First-principles data

DFT-r2SCAN run on CoSbP (space group P2_1/c) finished: calculated least direct gap = 0.63 eV, calculated band gap with spin-orbit coupling = 0.20 eV
DFT-HSE06 run on Ba3As2S8 (space group R-3m) finished: calculated least direct gap = 1.91 eV, calculated band gap with spin-orbit coupling = 1.91 eV
DFT-HSE06 run on monoclinic Ca2Nb2O7 finished: calculated least direct gap = 4.61 eV, calculated band gap with spin-orbit coupling = 4.60 eV [measured: Ca2Nb2O7 (phase not stated): band gap = 4.3 eV (powder)]
r2SCAN+rVV10 run on Nb3SeI6Br (space group P3m1) finished: calculated least direct gap = 0.63 eV, calculated band gap with spin-orbit coupling = 0.57 eV
DFT-HSE06 run on BaLaBiO4 (space group Imma) finished: calculated least direct gap = 3.35 eV, calculated band gap with spin-orbit coupling = 2.67 eV, calculated least direct gap with spin-orbit coupling = 2.96 eV
r2SCAN+rVV10 run on C18H20N6O10 (space group C2) finished: calculated least direct gap = 2.28 eV
DFT-HSE06 run on Li2TlTaS4 (space group I-42m) finished: calculated least direct gap = 2.83 eV, calculated band gap with spin-orbit coupling = 2.77 eV, calculated least direct gap with spin-orbit coupling = 2.77 eV
DFT-HSE06 run on Cs2AmTe3O12 (space group R-3m) finished: calculated least direct gap = 3.22 eV
r2SCAN+U run on CaNiP4O12 (space group C2/c) finished: calculated least direct gap = 4.89 eV
DFT-HSE06 run on K2Hg3F8 (space group C2/m) finished: calculated least direct gap = 3.85 eV, calculated band gap with spin-orbit coupling = 3.66 eV, calculated least direct gap with spin-orbit coupling = 3.73 eV
DFT-HSE06 run on Cd2TeS (space group P3m1) finished: calculated least direct gap = 0.89 eV, calculated band gap with spin-orbit coupling = 0.60 eV, calculated least direct gap with spin-orbit coupling = 0.60 eV
DFT-HSE06 run on LuSb2O4I (space group P4/mmm) finished: calculated least direct gap = 2.09 eV, calculated band gap with spin-orbit coupling = 1.30 eV, calculated least direct gap with spin-orbit coupling = 1.70 eV
DFT-HSE06 run on PbGdCuS3 (space group Cmcm) finished: calculated least direct gap = 2.55 eV, calculated band gap with spin-orbit coupling = 2.11 eV
DFT-HSE06 run on BaVSe3 (space group Cmc2_1) finished: calculated least direct gap = 0.24 eV
DFT-HSE06 run on C16H15N3O2 (space group Cc) finished: calculated least direct gap = 3.54 eV, calculated band gap with spin-orbit coupling = 3.54 eV
DFT-HSE06 run on KTbMo2O8 (space group Pbcn) (remark: 4f levels left out) finished: calculated least direct gap = 5.02 eV
DFT-HSE06 run on MnRhTiO6 (space group P-31c) finished: calculated least direct gap = 1.00 eV
DFT-HSE06 run on CaWF6 (space group R-3) finished: calculated least direct gap = 2.17 eV
DFT-HSE06 run on CsReF8 (space group P4/nmm) finished: calculated least direct gap = 3.71 eV, calculated band gap with spin-orbit coupling = 3.69 eV, calculated least direct gap with spin-orbit coupling = 3.70 eV
GW (G₀W₀@r2SCAN) run on monoclinic KHoW2O8 (remark: 4f levels left out) finished: calculated least direct gap = 5.80 eV, quasiparticle weight at valence top = 0.76, quasiparticle weight at conduction bottom = 0.80, calculated band gap with spin-orbit coupling = 5.73 eV, calculated least direct gap with spin-orbit coupling = 5.75 eV
DFT-r2SCAN run on Pb(OH)I (space group Pnma) finished: calculated least direct gap = 3.32 eV, calculated band gap with spin-orbit coupling = 2.63 eV
DFT-HSE06 run on RbPaBr5 (space group C2/c) finished: calculated least direct gap = 3.22 eV
r2SCAN+U run on ordered Ba0.5Sr0.5Fe2O4 (space group P-31m) finished: calculated least direct gap = 3.66 eV
DFT-HSE06 run on K3Cr2UTe6 (space group C2/m) finished: calculated least direct gap = 0.67 eV
DFT-HSE06 run on K2CuMnCl6 (space group I4/mmm) finished: calculated least direct gap = 1.61 eV
DFT-r2SCAN run on Zn2Ta2O7 (space group C2/c) finished: calculated least direct gap = 4.36 eV, calculated band gap with spin-orbit coupling = 4.22 eV
DFT-HSE06 run on Rb2Ce2CdSe6 (space group C2/m) finished: calculated least direct gap = 1.95 eV, calculated band gap with spin-orbit coupling = 1.81 eV
r2SCAN+rVV10 run on CsNaTiTe3 (space group C2/c) finished: calculated least direct gap = 0.61 eV, calculated band gap with spin-orbit coupling = 0.60 eV
DFT-HSE06 run on AgCuCdGeSe4 (space group I-4) finished: calculated least direct gap = 0.82 eV, calculated band gap with spin-orbit coupling = 0.73 eV, calculated least direct gap with spin-orbit coupling = 0.73 eV
DFT-HSE06 run on TlAlI4 (space group P2_1/c) finished: calculated least direct gap = 4.35 eV, calculated band gap with spin-orbit coupling = 3.65 eV, calculated least direct gap with spin-orbit coupling = 3.74 eV
DFT-HSE06 run on Li4NI (space group Pbcm) finished: calculated least direct gap = 2.81 eV, calculated band gap with spin-orbit coupling = 2.81 eV, calculated least direct gap with spin-orbit coupling = 2.81 eV
DFT-HSE06 run on CaFe2Cl6 (space group C2/m) finished: calculated least direct gap = 3.41 eV